Si (Fd-3m), ordered As-for-Si substitution (1 per 16 Si sites), cell formula Si15As, SG F-43m, charge 0, tensile axis [111], other σij = 0 | r²SCAN | separation of the silicon–arsenic neighbours most extended by the load at 0% applied tensile strain 2.438 angstrom | separation of the silicon–arsenic neighbours most extended by the load at 1% applied tensile strain 2.453 angstrom | separation of the silicon–arsenic neighbours most extended by the load at 2.5% applied tensile strain 2.479 angstrom | separation of the silicon–arsenic neighbours most extended by the load at 5% applied tensile strain 2.531 angstrom | separation of the silicon–arsenic neighbours most extended by the load at 7.5% applied tensile strain 2.595 angstrom | separation of the silicon–arsenic neighbours most extended by the load at 10% applied tensile strain 2.675 angstrom